According to r2SCAN, an As dangling bond (backed by one Al, one Ga and one In) with added F near the interface of Al2O3 on As-terminated In0.5Ga0.5As(001) (In0.5Ga0.5As side of interface 2 with Al2O3 (lower In0.5Ga0.5As(001) face, As-terminated), distance 0.8 Å) (remark: one site in one model; a lower structure may be missing; the passivant doesn't stay bonded at the defect; the defect moves or rebonds away from this site; the same calculation in HSE06 missed its lab check) has a trap energy ET − EV for the -1/-2 transition, with respect to the In0.5Ga0.5As valence band of 0.18 eV.